First-principles data

r²SCAN run on cubic Au in Fm3̄m, unsupported (111) film with a thickness of 1.19 nm, made, 5-atomic-layer slab, ordered H adsorption on the top side at a coverage of 6.8 × 10¹⁴ atoms/cm² (remark: the adsorbed layer is unstable against desorbing as molecules) finished: adsorption height of H relative to the highest film atom = 0.66 angstrom, shortest H–Au adsorbate–substrate distance = 1.87 angstrom